Computed values

formula & case & theory & mean distance between bonded antimony and bromine atoms [Å] & min. intermol. Sb-Br dist. [Å] & shortest intermolecular Br···Br distance [Å] \\
\hline
solid SbBr3 & molecular crystal, space group Pnma, 4 formula units per primitive cell & rev-vdW-DF2 & 2.596 & 3.41 & 3.62 \\